{"compound": "Si5GeN8", "space_group": "Pm", "system": "+3% uniaxial strain along [100], other dimensions held", "method": "GGA-PBEsol", "calculated energy gap [eV]": 3.71}
{"compound": "γ-CuBr", "method": "GFN1-xTB (tight binding)", "mh* (harmonic average over directions) [mₑ]": 2.054, "modulus of rigidity (Hill average) [GPa]": 11.73, "modulus of elasticity (Hill average) [GPa]": 32.68, "elastic tensor component C11 [GPa]": 60.11, "elastic tensor component C12 [GPa]": 46.53, "experiment": "hole mass 1.4 m_e (weighted average), C11 43.5 GPa, C12 34.9 GPa"}
{"compound": "ZrTi3O8", "space_group": "C222, no. 21", "method": "DFT-LDA", "electron band mass [mₑ]": 0.60}
{"compound": "Si5C3Ge2", "space_group": "R3m, no. 160", "system": "+1% biaxial strain in the (0001) plane", "method": "PET-MAD-S 1.6 (machine-learned potential)", "V/N [Å³ per atom]": 14.1}